PBEsol predicts that a neutral Pd vacancy in PtPdGe2 (space group Pmn21) (32-atom supercell, referenced to the pure elements) has a formation energy of 1.4 eV.
r²SCAN predicts that a neutral W vacancy in W2C (space group Pbcn) (W-rich case, periodic cell with 24 atoms) (remark: doubtful: it includes the strain energy of another functional's geometry) has a formation energy of 1.5 eV.